First-principles data

Task: estimate the r2SCAN result for Zr$_{7}$N$_{8}$ (Cmcm, orthorhombic).
Answer: net magnetic moment μ 0.00 μ_B/atom

Q: What does r2SCAN give for KPd$_{4}$Se$_{2}$Cl$_{4}$ (P-42m, tetragonal)?
A: The mass density is 4.76 g/cm³, the E$_{hull}$ (compound itself excluded from the hull) is 12 meV/atom, the cohesive energy is 3.33 eV atom⁻¹ and the DOS at E$_{F}$ is 0.22 per eV per atom.

Q: What does r2SCAN give for ZrTi2N (Cmmm)?
A: The volume is 15.1 A^3/atom.

Task: estimate the r2SCAN+rVV10 result for a neutral Te vacancy in W$_{8}$Mo$_{5}$Te$_{26}$ (Ama2, orthorhombic) (Te-rich).
Answer: E$_{form}$ 2.65 eV